Computed values

formula; space group; theory; magnetization M [μB/atom]
As3CrFe3; C2/m, #12; r2SCAN+rVV10; 0.00